With CCSD(T)//ωB97X-D3(BJ), we obtain for the gas-phase dissociative electron attachment e⁻ + ZrCpBr → ZrBr⁻ + Cp (remark: not checked against measurements) a thermochemical reaction threshold ΔE(0 K) of 3.89 eV.
Calculations on HfO2:Lu (6.25 cat%) in the monoclinic P21/c phase with compensating V_O on 1.56% of sites (clamped to the polar phase's (001) plane at 0% biaxial strain, in its own lowest orientation, one quasi-random Hf30Lu2O63 cell) with DFT (LDA) (remark: not checked against measurements) yield a shortest pseudocubic lattice parameter of 4.987 Å, an intermediate pseudocubic lattice parameter of 5.188 Å and a pseudocubic long-axis length of 5.226 Å.
Calculations on the gas-phase dissociation BCl2(dmae)⁺ → BCl2⁺ + dmae (dmae: 2-dimethylaminoethoxo) with ωB97M-V//ωB97X-D3(BJ) (remark: not checked against measurements) yield a dissociation energy at 0 K of 4.41 eV.
With r2SCAN+rVV10, we obtain for a C atom (in C2H6N; bonded to 3 H and N; one of 2 alike) of the adsorbed product of the step SiMe3* → SiMe2* + Me* (earlier: SiMe3(NMe2) dissociates at its bond to NMe2) on bare Cu(111) (coverage 1.14 per nm²) (remark: the product may have lower forms) an interatomic distance between bonded C and H atoms of 1.10 Å, an interatomic distance between bonded C and N atoms of 1.46 Å and a height z (z = 0 at the top heavy atom of the adsorbate-free surface) of 2.6 Å.
With ωB97M-V//ωB97X-D3(BJ), we obtain for the gas-phase reaction GeH(SiH3)⁻ → GeH + SiH3⁻ (remark: not checked against measurements) a dissociation energy at 0 K of 2.51 eV.
Calculations on Ru(CH3C(CH)C(CH2)CH3)(CO)3 adsorbed on a (10-15)-oriented ruthenium substrate with RPBE//rev-vdW-DF2 (remark: the same calculation in rev-vdW-DF2 missed its lab check) yield an energy of formation from Ru(s), CH4(g), H2O(g) and H2(g) of 9.95 eV.
Calculations on the aqueous cleavage of the Si-O bond of Si(OSiH3)2(CH3)-OSiH3 (a cluster model of a low-k organosilicate) by HF with acetic acid (3 further explicit waters, etchant at 1 mol/L, its parts already together, associative path) with ωB97M-V/SMD//B3LYP-D4 (remark: this method missed its lab check) yield a gas-phase electronic term ΔE‡_gas of the Gibbs energy of activation at 25 °C of 4.9 kJ mol⁻¹, an implicit solvation contribution to the free energy barrier at 25 °C of -3.7 kJ mol⁻¹, a zero-point energy contribution to the Gibbs free energy of activation at 25 °C of 7.4 kJ mol⁻¹, a thermal enthalpy component of the free energy barrier at 25 °C of -2.8 kJ mol⁻¹ and a −TΔS contribution to ΔG‡ at 25 °C of 65.7 kJ mol⁻¹.
With DFT (r2SCAN), we obtain for cubic In2O3 (Ia-3) doped with 1.9×10²¹ cm⁻³ Cl (4.17% of the O sites) (periodic array of neutral dopants, at the undoped r2SCAN lattice, no spin-orbit coupling) (remark: the same calculation in HSE06 missed its lab check) a ΔE_BM (pristine host, rigid-band model, equal electron density) of 1.716 eV, a rigid-band electron optical effective mass of the undoped host at equal carrier density of 0.463 m0 and a rigid-band unscreened plasma energy of the pristine host at equal electron density of 2.38 eV.
With DD-r2SCAN, we obtain for the (In(Si)–C(i)) defect complex in Si-I (in its lowest form at each charge) a lowest principal elastic dipole moment at charge -1 and E_F = E_v (positive sign: defect expands the lattice) of -1.1 eV, a middle principal elastic dipole moment at charge -1, Fermi level at VBM (sign convention: positive expands the crystal) of 11.5 eV and a highest elastic dipole principal value for the defect with charge -1, Fermi level at the top of the valence band (expansion positive) of 23.1 eV.
Calculations on Bi2Nb3S6 in P63/mcm (r2SCAN structure) with DFT-PBEsol yield a ρλ along the a axis at constant λ of 29.3 ×10⁻¹⁶ Ω m², a c-axis ρ₀λ figure of merit in the constant-mean-free-path approximation of 54.9 ×10⁻¹⁶ Ω m² and a ρλ product (constant mean free path, from the direction-averaged conductivity) of 34.7 ×10⁻¹⁶ Ω m².
With hybrid DFT (HSE06), we obtain for a C dangling bond (backed by three Si) with added F near the interface of SiO2 on 4H-SiC(11-20) (0.9 Å into the 4H-SiC from interface 1) (remark: one site in one model; the site was built around H, so may be tight; a lower structure may be missing; not checked against measurements) a passivation energy E_pass vs. F2 molecules at E_F = E_v + E_g/2 of 4H-SiC (exothermic if negative) of -2.85 eV and a passivation reaction energy (negative if exothermic) from HF, releasing 1/2 H2 (Fermi level at mid-gap of 4H-SiC) of 0.06 eV.
Calculations on the reaction O-H* + Ru(EtCp)2 → O-Ru(EtCp)* + EtCpH (Ru(EtCp)2 = bis(ethylcyclopentadienyl)ruthenium) at a full inhibitor layer of (dimethylamino)trimethylsilane (bound by SiMe3(NMe2) + H* → SiC3H9* + C2H7N; 3.9 per nm²), less one molecule per cell, on amorphous Ta2O5 with 4.7 OH per nm² (1.27 nm² cell, gas at 10 Pa) with transition-state theory on rev-vdW-DF2//r2SCAN+rVV10 (remark: not checked against measurements; crowded by its periodic images; one patch of a glass that a learned potential made; the slab has a lower form; with estimated vibrations) yield a log10 of the net turnover frequency in s⁻¹ at 150 °C, neglecting competing reactions of -26.0, a log10 of the net turnover frequency in s⁻¹ at 250 °C, neglecting competing reactions of -21.5 and a log10 of the net turnover frequency in s⁻¹ at 350 °C, neglecting competing reactions of -18.4.
With DFT (r2SCAN), we obtain for La2CCl in R-3m a lattice parameter a (hexagonal setting) of 3.866 Å and a c (hexagonal axes) of 21.966 Å.
Calculations on HCN adsorbed on N/Ti-terminated TiN(100) with r2SCAN+rVV10//rev-vdW-DF2 (remark: the same calculation in rev-vdW-DF2 missed its lab check on binding energies) yield a ΔG of adsorption at 200 °C and a pressure of 10 Pa, harmonic adsorbate model of 0.30 eV, a ΔG of adsorption at 300 °C and a pressure of 10 Pa, harmonic adsorbate model of 0.54 eV and a ΔG of adsorption at 400 °C and a pressure of 10 Pa, harmonic adsorbate model of 0.79 eV.
Calculations on the reaction IrCl3* + Zn* → IrCl2* + ZnCl* on Ir(111) with rev-vdW-DF2 (remark: this method missed its lab check; the saddle is only one stage's, and another may be higher; DFT didn't follow the whole path) yield an activation energy relative to the separately adsorbed reactants of 0.08 eV.
Calculations on a freestanding (-111)-oriented monoclinic ZrO2 (P21/c) thin film with a thickness of 6 cation layers (2×1 cell, bare) with r2SCAN+rVV10 (remark: not checked against measurements) yield a mean effective coordination number CN_eff for cation plane 1 from the top surface and its counterpart from the bottom surface of 5.8, a mean effective coordination number CN_eff for cation plane 2 from the top surface and its counterpart from the bottom surface of 6.8 and a mean effective coordination number CN_eff for cation plane 3 from the top surface and its counterpart from the bottom surface of 6.7.
Calculations on the gas-phase dissociation AlH2(SH) → AlH(SH) + H with CCSD(T)//ωB97X-D3(BJ) (remark: not checked against measurements) yield an energy required to break the bond at T = 0 K of 3.57 eV.
With r2SCAN+rVV10, we obtain for wz-GaN with a cation-site Sc concentration of 8.33% ((0001) film at -2% biaxial strain, one quasi-random Ga44Sc4N48 cell, single domain) (remark: this method missed its lab check) a d33,f along the film normal of 1.66 pm/V.
Calculations on the gas-phase dissociative electron attachment e⁻ + BCl(OEt) → BCl + OEt⁻ with CCSD(T)//ωB97X-D3(BJ) (remark: not checked against measurements) yield a thermochemical reaction threshold ΔE(0 K) of 2.38 eV.
Calculations on a surface Si atom (bonded to 4 O, and to O of the adsorbate; 3.3 Å below the adsorbate-free surface's top heavy atom) beside intact adsorbed Hf(OMe)4 on amorphous SiO2 with 4.1 Si-CH3 per nm² (coverage 0.69 per nm²) with r2SCAN ΔSCF on r2SCAN+rVV10 geometries (remark: its lab check passed, but had no case like this; one small patch, and a learned potential made the glass) yield a Si 2p3/2 binding energy (referenced to the vacuum level of the adsorbate-free surface, calibrated to one measured line) of 108.38 eV, a Si 2p3/2 relative binding energy (substrate line set to zero) of 0.29 eV, a Si 2p3/2 BE shift from the substrate line (initial-state part only) of 0.57 eV and a relaxation contribution to the Si 2p3/2 chemical shift with respect to the substrate peak of -0.28 eV.
With harmonic transition-state theory on RPBE//rev-vdW-DF2, we obtain for dissociation of adsorbed CH3N into CH3* and N* on Si-terminated C54 TiSi2(111) a log10 of the forward rate constant in s⁻¹ at 200 °C of -2.0, a log10 of the forward rate constant in s⁻¹ at 300 °C of 0.8 and a log10 of the forward rate constant in s⁻¹ at 400 °C of 2.8.
Calculations on HfO2:Ti (12.5 cat%) in the monoclinic P21/c phase (stress-free, one quasi-random Hf28Ti4O64 cell) with hybrid DFT (HSE06) (remark: not checked against measurements) yield a direction-averaged optical permittivity of 4.46.
With r2SCAN+rVV10, we obtain for the reaction GeH2* → Ge* + H2(g) (elimination from an adsorbed fragment; the group's H leaves with one of its own H atoms) bridging the two atoms of one dimer (Ge and Ge) on otherwise clean Si(001)-(2×1) with a Ge top layer (2.36 nm² cell) (remark: not checked against measurements; the surface rearranged as it relaxed) a reaction energy to the separated products of 0.71 eV, a ΔE_rxn (adsorbed products, before desorption) of 0.63 eV and a desorption energy E_des (gaseous product) of 0.07 eV.
Calculations on a lone molybdenum adatom on a pseudomorphic Co monolayer film on Rh(111) with transition-state theory on RPBE with PBEsol's prefactor (remark: not checked against measurements; the adatom is metastable, as it's lower once it enters or rearranges the surface; it's partly embedded in the top layer; the added element's arrangement is assumed) yield a rate constant k_hop(25 °C) per path, easiest direction of 2300 s⁻¹, a rate constant k_hop(100 °C) per path, easiest direction of 160000 s⁻¹, a rate constant k_hop(250 °C) per path, easiest direction of 2e+07 s⁻¹ and a rate constant k_hop(400 °C) per path, easiest direction of 2.9e+08 s⁻¹.